Calculated properties

DFT (r2SCAN) predicts that Cs₂In₃Br₉ (space group P3̄m1, trigonal) has a mass density of 4.54 g/cm³, a signed distance to the hull of all other phases (positive above) of 36 meV atom⁻¹ and an energy of cohesion of 2.76 eV/atom.
DFT (r2SCAN) gives BaRuGe₄ (space group I4/mcm, tetragonal) a mass density of 6.34 g/cm³, a signed distance to the hull of all other phases (positive above) of 133 meV atom⁻¹, an energy of cohesion of 4.29 eV/atom and a density of states at the Fermi level of 0.18 per eV per atom.
DFT (r2SCAN) predicts that Mn₃Ir₃Ge₂B (space group P6̄, hexagonal) has a mass density of 11.88 g/cm³, a signed distance to the hull of all other phases (positive above) of 40 meV atom⁻¹, an energy of cohesion of 5.39 eV/atom and a density of states at the Fermi level of 0.29 per eV per atom.
DFT (r2SCAN) predicts that Gd₂Rh₂Pd₂P₃ (space group I4̄m2, tetragonal) has a mass density of 8.82 g/cm³, a signed distance to the hull of all other phases (positive above) of 1 meV atom⁻¹, an energy of cohesion of 5.32 eV/atom and a density of states at the Fermi level of 0.48 per eV per atom.
r2SCAN+rVV10 predicts that Ag2SnCl6 (space group P-31c) has a mass density of 4.16 g/cm³ and an energy of cohesion of 2.94 eV/atom.
DFT (PBE) predicts that UFeSi (space group Pnma) has a mass density of 11.54 g/cm³, a signed distance to the hull of all other phases (positive above) of -5 meV atom⁻¹, an energy of cohesion of 5.71 eV/atom and a density of states at the Fermi level of 1.45 per eV per atom.
DFT (r2SCAN) predicts that Ba₃Al₈ (space group Immm, orthorhombic) has a mass density of 3.42 g/cm³, a signed distance to the hull of all other phases (positive above) of 42 meV atom⁻¹, an energy of cohesion of 3.41 eV/atom and a density of states at the Fermi level of 0.41 per eV per atom.
DFT (r2SCAN) predicts that BaIrBiF (space group P4/nmm, tetragonal) has a mass density of 9.94 g/cm³, an energy of cohesion of 4.80 eV/atom and a density of states at the Fermi level of 0.398 per eV per atom.
r2SCAN+rVV10 gives Li₄ScMgBi₃ (space group C222₁, orthorhombic) a mass density of 5.24 g/cm³, a signed distance to the hull of all other phases (positive above) of 36 meV atom⁻¹ and an energy of cohesion of 2.85 eV/atom.
DFT (PBE) gives KSbSiS₄ (space group P2₁, monoclinic) a mass density of 2.65 g/cm³, a signed distance to the hull of all other phases (positive above) of -28 meV atom⁻¹ and an energy of cohesion of 3.66 eV/atom.
DFT (r2SCAN) predicts that BaFeNiAs₂ (space group I4̄m2, tetragonal) has a mass density of 6.48 g/cm³, a signed distance to the hull of all other phases (positive above) of -3 meV atom⁻¹, an energy of cohesion of 4.14 eV/atom and a density of states at the Fermi level of 0.60 per eV per atom.
DFT (r2SCAN) gives Ru2Ir3Be4Si (space group R-3m) a mass density of 12.59 g/cm³, an energy of cohesion of 5.95 eV/atom and a density of states at the Fermi level of 0.62 per eV per atom.